[PBEsol] trigonal RhPt4Cu7 (No. 164), gold incorporated on the copper sublattice (Au_{Cu}) (site 4 of 4), 3.57% Au: density of states within about 0.4 eV of the Fermi energy = 0.552 states/eV per atom
[LDA] hexagonal Co3Cu (No. 187), palladium incorporated on the copper sublattice (Pd_{Cu}), 25% Pd: density of states within about 0.4 eV of the Fermi energy = 1.054 states/eV per atom, spin polarization P close to the Fermi level = -50.86 %, cell spin magnetic moment = 19.28 μB, largest single-site spin moment (m_max) = 1.706 μB
[HSE03] orthorhombic Sn4Sb3Te (No. 65): density of states within about 0.4 eV of the Fermi energy = 0.431 states/eV per atom
[r2SCAN+D3(BJ)-ATM+SOC] cubic LaYOs4 (No. 216), lutetium incorporated on the yttrium sublattice (Lu_{Y}), 1 in 4: density of states within about 0.4 eV of the Fermi energy = 0.967 states/eV per atom